the reaction SiBrCH3* → CH3* + SiBr* on Mo(110) was studied in optB88-vdW//rev-vdW-DF2 (remark: the same calculation in rev-vdW-DF2 missed its lab check), where its reaction barrier measured from the adsorbed reactant equals 0.39 eV.
the reaction (CH3)2NNH2* → CH3N(CH3)NH* + H* on Pt(111) was studied in r2SCAN+rVV10//rev-vdW-DF2 (remark: the same calculation in rev-vdW-DF2 missed its lab check), where its reaction barrier measured from the adsorbed reactant equals 0.82 eV and its transition-state level on the energy profile, with the gas-phase reactant as zero equals -1.17 eV.
Within RPBE//rev-vdW-DF2, CH3O_ads → CH3_ads + O_ads on aluminum-terminated NiAl(100) is found to have a reaction barrier measured from the adsorbed reactant of 1.51 eV.
the reaction Rh(acac)3* → Rh(CH3C(O)CHC(CH2)O)(acac)2* + H* on Rh(211) precovered with 5.6 CO per nm² (1.78 nm² cell, acac: acetylacetonate) was studied in rev-vdW-DF2 (remark: this method missed its lab check on clean surfaces' barriers), where its reaction barrier measured from the adsorbed reactant equals 0.45 eV and its ΔΔE_TS (covered − clean, each vs. gas phase) equals 0.41 eV.
Within optB88-vdW//rev-vdW-DF2, the reaction SiH2I2* → SiH2I* + I* on Ni-terminated δ-Ni2Si(100) (axes b < a < c) precovered with 5.7 CO per nm² (1.05 nm² cell) (remark: the same calculation in rev-vdW-DF2 missed its lab check on clean surfaces' barriers; the layer rearranges into a higher form than its reference, and a lower one may exist; it may split as it lands) is found to have a reaction barrier measured from the adsorbed reactant of 0.48 eV.
Within r2SCAN+rVV10//rev-vdW-DF2, SiHCl3* → SiHCl2* + Cl* on Si-terminated tetragonal WSi2(112) with 8.0 Cl/nm² preadsorbed (1.24 nm² of surface per periodic cell) (remark: the same calculation in rev-vdW-DF2 missed its lab check on clean surfaces' barriers; the surface itself rearranges; the layer rearranges into a lower form than its reference; the layer has a lower arrangement that the search missed; counts from the reactant's rearranged layer; the top may be too high, as its layer is in a higher form than the reactant's; may include a further rebuilding of the surface) is found to have a reaction barrier measured from the adsorbed reactant of 3.99 eV.
Within RPBE//rev-vdW-DF2, the reaction Al(CH3CH(CH2)CH3)(N(CH3)2)* → Al(CH3CH(CH2)CH3)* + N(CH3)2* on Al-terminated D023-ZrAl3(110) is found to have a reaction barrier measured from the adsorbed reactant of 0.60 eV.
the reaction Ti(C6H6)2* → Ti(C6H6)* + C6H6* on Si/Ti-terminated C54-TiSi2(131) (axes a < b < c) was studied in optB88-vdW//rev-vdW-DF2 (remark: the same calculation in rev-vdW-DF2 missed its lab check; the saddle is mainly another motion than the bond's breaking), where its reaction barrier measured from the adsorbed reactant equals 0.55 eV and its transition-state level on the energy profile, with the gas-phase reactant as zero equals -0.94 eV.